crystal & symmetry & case & functional & remark & result \\
\hline
Ti$_{2}$Ru & P4/mmm, No. 123 & substitutional silver impurity at the ruthenium site, 1 in 8 & PBEsol & - & N(E) within ~0.4 eV of E$_{F}$ 0.899 states/eV per atom \\
(110)-oriented MnRh$_{5}$In$_{4}$ surface & P4/mmm, No. 123 & 4.5 Å film & PBEsol+DMFT & - & largest persistent d-electron local moment in the paramagnet 3.961 Bohr magnetons; largest instantaneous d-electron local moment 4.066 Bohr magnetons \\
Y$_{4}$Bi$_{3}$ & I$\bar{4}$3d, No. 220 & neutral yttrium vacancy defect, 28-atom cell, Y-rich & HSE06 & doubtful: it includes the strain energy of another functional's geometry & defect formation enthalpy ΔH$_{f}$ 0.8 eV \\
Ir$_{2}$PbGe & Pmc2$_{1}$, No. 26 & - & r2SCAN & doubtful: the cell and its end members may not have kept one structure & mixing energy relative to IrGe and IrPb in the Pnma structure 138.6 meV atom⁻¹ \\
Cr5S8 & C2/m & neutral N interstitial, 26-atom cell & HSE06 & not the ground state; doubtful: the result may owe much to the strain of another method's geometry & total spin magnetic moment of the cell 27.01 Bohr magnetons \\
Ba$_{3}$SrNb$_{2}$O$_{9}$ & P$\bar{3}$m1, No. 164 & substitutional lutetium impurity at the barium site (12-fold site), 1 in 9 & mBEEF & - & total spin magnetic moment of the cell 0.999 Bohr magnetons; largest local magnetic moment (spin contribution) 0.133 Bohr magnetons \\
Sn7Ge4Si & P3m1 & neutral Si-on-Ge antisite (site 1 of 4), 36-atom cell & optB88-vdW & - & N(E) within ~0.4 eV of E$_{F}$ 0.141 states/eV per atom \\
Na$_{2}$ScAgCl$_{6}$ & R3, No. 146 & neutral native chlorine interstitial, 30-atom cell & r2SCAN & - & greatest distance moved by any host atom 1.638 Å \\
Hg$_{2}$OCl & P$\bar{1}$, No. 2 & substitutional cadmium impurity at the mercury site (2-fold site), 1 in 16 & DD-PBE0 & - & calculated largest gap near E$_{F}$ 2.782 eV; calculated energy gap between occupied and unoccupied states 2.782 eV \\
MgLa2 & Cmcm & (100) surface, 3.8 Å film & HSE06 & doubtful: it includes the strain energy of another functional's geometry & surface formation energy 0.8 J/m^2 \\
TlCdF$_{2}$Cl & P4mm, No. 99 & substitutional bromine impurity at the chlorine site, 25% Br & GW (G0W0 from r2SCAN) & - & calculated largest gap near E$_{F}$ 4.462 eV; calculated energy gap between occupied and unoccupied states 4.462 eV \\
(110)-oriented ScHfZn$_{2}$ surface & P4/mmm, No. 123 & 4.6 Å film & optB88-vdW & - & N(E) within ~0.2 eV of E$_{F}$ 1.372 states/eV per atom \\
(10$\bar{1}$1)-oriented Pt$_{7}$Ag$_{6}$ surface & R$\bar{3}$m, No. 166 & 9.0 Å film & r2SCAN & - & workfunction 4.5 eV \\
(100)-oriented Mg$_{5}$In surface & Amm2, No. 38 & 4.8 Å film & SevenNet-0 (machine-learned potential) & - & surface formation energy 0.6 J/m^2 \\
NiAs-type titanium monoselenide & P6$_{3}$/mmc, No. 194 & substitutional sodium impurity at the titanium site, 1 in 18 & PBEsol & - & N(E) within ~0.4 eV of E$_{F}$ 0.681 states/eV per atom \\
Zr3Pt3Al2Ga & Amm2 & - & PET-OMAD-S (machine-learned potential) & - & Debye temperature Θ$_{D}$ from the average sound velocity 283.8 K \\
TiNb4WC4 & P-1 & neutral Nb vacancy (site 2 of 2), 30-atom cell, from the pure elements & SevenNet-0 (machine-learned potential) & - & defect formation enthalpy ΔH$_{f}$ 3.9 eV \\
PuPt2Si2 & P4/nmm & Ga substituting for Si (4-fold site), 25% Ga & PBEsol & not the ground state & cell length a 4.169 Å; length of lattice vector c 9.982 Å; mean distance between the dopant and its 4 nearest neighbours 2.473 Å; ΔV/V (per-atom volumes) 1.532 % \\
Nb4AlSiC2 & P-6m2 & (11-20) surface, 6.3 Å film & HSE06 & - & N(E) within ~0.2 eV of E$_{F}$ 0.365 states/eV per atom \\
Hf2STe3 & P-3m1 & - & r2SCAN+D3(BJ) & - & E$_{form}$ -1.2 eV atom⁻¹ \\
Hf$_{3}$Zr$_{5}$N$_{8}$ & R$\bar{3}$m, No. 166 & substitutional tantalum impurity at the zirconium site (site 3 of 3), 1 in 10 & HSE06 & - & N(E) within ~0.4 eV of E$_{F}$ 0.261 states/eV per atom \\
Co$_{2}$Pt$_{2}$NiAl & C2/m, No. 12 & - & HSE06 & - & calculated electronic band gap 0.0 eV \\
In$_{4}$Ga$_{4}$SeTe$_{7}$ & Pm, No. 6 & neutral selenium antisite on the gallium site (site 3 of 4), 32-atom cell, from the pure elements & rVV10 & - & defect formation enthalpy ΔH$_{f}$ 1.5 eV \\
Ba$_{2}$N$_{6}$BrCl & Pm, No. 6 & - & HSE06+BSE & - & binding energy of the first direct exciton 2.476 eV; optical reflectivity at a wavelength of 589 nm 10.38 %; refractive index at 589 nm 1.950 \\
TiRu2Ni2Al3 & Amm2 & - & r2SCAN+rVV10 & - & E$_{form}$ -0.7 eV atom⁻¹ \\
(110)-oriented Fe$_{2}$IrAl$_{3}$ surface & P4/mmm, No. 123 & 4.1 Å film & r2SCAN & - & workfunction 4.6 eV \\
Ca$_{5}$InGa$_{2}$ & Fmmm, No. 69 & neutral calcium vacancy defect (14-fold site), 32-atom cell & PBEsol & - & N(E) within ~0.4 eV of E$_{F}$ 0.855 states/eV per atom \\
pyrochlore Ca$_{2}$Ru$_{2}$O$_{7}$ & - & substitutional lutetium impurity at the calcium site, 1 in 8 & PBEsol & - & N(E) within ~0.4 eV of E$_{F}$ 0.593 states/eV per atom \\
CaPdGa$_{2}$Ge & I4mm, No. 107 & - & MACE-MPA-0 (machine-learned potential) & - & G$_{VRH}$ 20.39 GPa; aggregate Young's modulus Y (VRH) 54.73 GPa; second-order elastic constant C$_{11}$ 70.36 GPa; second-order elastic constant C$_{12}$ 37.66 GPa; second-order elastic constant C$_{13}$ 56.40 GPa; second-order elastic constant C$_{33}$ 113.9 GPa \\
ScGa & Cmcm & - & PBEsol & - & E$_{form}$ -0.6 eV atom⁻¹ \\
Ti$_{3}$Rh$_{4}$Au & R$\bar{3}$m, No. 166 & neutral gold vacancy defect, 32-atom cell, from the pure elements & mBEEF & doubtful: it includes the strain energy of another functional's geometry & defect formation enthalpy ΔH$_{f}$ 1.7 eV \\
magnesium thioaluminate & I$\bar{4}$2m, No. 121 & - & HSE06 & - & second-order elastic constant C$_{44}$ 25.32 GPa; Poisson's ratio (Voigt–Reuss–Hill average) 0.283 \\